Ti on amorphous ZrO2 by r2SCAN (remark: a learned potential made the glass; this method failed a lab check: effective work function on HfO₂) => Φ_m,eff 3.74 eV
single-layer PtSe₂ supported on CuZn(110) by r2SCAN+rVV10 with HSE06 band edges (remark: this method failed a lab check: a barrier's change between two contacts, against spectra) => n-type barrier height 0.899 eV, p-type barrier height 0.842 eV
Cu₂ZnGeSe₄(101) (I4̄2m) covered by C(0001) (P6₃/mmc) by r2SCAN+rVV10 => shortest nearest-neighbour distance across the interface 3.27 angstrom, interface dipole Δ -0.446 eV
1L-GeI₂/1L-HfSSe by HSE06 with r2SCAN's spin-orbit shift => computed E_g(bottom layer) 1.41 eV, computed E_g(top layer) 2.66 eV